With DFT-PBE, we obtain for a (0001) slab of MnV₂ (No. 164) (film thickness 5.2 Å) (remark: doubtful) a density of states within about 0.2 eV of the Fermi energy of 1.308 states/eV per atom.
Calculations on a (112̄0) slab of MoRu (No. 187) (film thickness 8.3 Å) with DFT (r2SCAN) yield a density of states within about 0.2 eV of the Fermi energy of 0.937 states/eV per atom.
Calculations on Al₄PdZn (No. 166) with optB86b-vdW yield a density of states within about 0.2 eV of the Fermi energy of 0.307 states/eV per atom.
With RPBE, we obtain for a (101̄0) slab of N₂TiZr (No. 166) (film thickness 5.3 Å) a density of states within about 0.2 eV of the Fermi energy of 0.491 states/eV per atom.
Calculations on a (0001) film of HfSn2 (about 13 Å thick, with Sb for the outermost Sn) with DFT (r2SCAN) yield a density of states within about 0.2 eV of the Fermi energy of 0.633 states/eV per atom.
Calculations on a (001) film of PtAl (about 7 Å thick, with Ge for the outermost Al) with DFT-PBEsol yield a density of states within about 0.2 eV of the Fermi energy of 0.380 states/eV per atom.
With DFT (LDA), we obtain for CGeSi (No. 156) a density of states within about 0.2 eV of the Fermi energy of 0.185 states/eV per atom.
Calculations on the (110) surface of TiVSi4 (F222) (6.1 Å film) with DFT-PBEsol yield a density of states within about 0.2 eV of the Fermi energy of 0.823 states/eV per atom.
Calculations on a (100) slab of MoSi₄W (No. 65) (film thickness 4.6 Å) with DFT-PBE yield a density of states within about 0.2 eV of the Fermi energy of 0.729 states/eV per atom.
With DFT-PBEsol, we obtain for the (11-20) surface of PdNi2 (P-3m1) (5.2 Å film) a density of states within about 0.2 eV of the Fermi energy of 1.875 states/eV per atom, a spin polarization near the Fermi level of -83.49 % and a largest local magnetic moment (spin contribution) of 0.892 Bohr magnetons.
Calculations on a (001) slab of FeB-type manganese monoboride (film thickness 4.1 Å) with DFT-PBEsol (remark: doubtful) yield a density of states within about 0.2 eV of the Fermi energy of 0.449 states/eV per atom, a spin polarization near the Fermi level of 42.50 % and a largest local magnetic moment (spin contribution) of 2.724 Bohr magnetons.
With rSCAN, we obtain for a (010) slab of platinum digermanide (PtGe₂) (No. 58) (film thickness 15.7 Å) a density of states within about 0.2 eV of the Fermi energy of 0.423 states/eV per atom.
Calculations on Pt₂Se₃Te (No. 156) with DFT-PBE yield a density of states within about 0.2 eV of the Fermi energy of 0.288 states/eV per atom.
Calculations on AlCu (No. 187) with rSCAN yield a density of states within about 0.2 eV of the Fermi energy of 0.221 states/eV per atom and an average vF of 8.583 10⁵ m/s.
With DFT-PBEsol, we obtain for the (001) surface of InBi (P4/nmm) (9.7 Å film) (remark: doubtful) a density of states within about 0.2 eV of the Fermi energy of 0.331 states/eV per atom.
Calculations on AgAl₃ (No. 13) with DFT (r2SCAN) yield a density of states within about 0.2 eV of the Fermi energy of 0.335 states/eV per atom.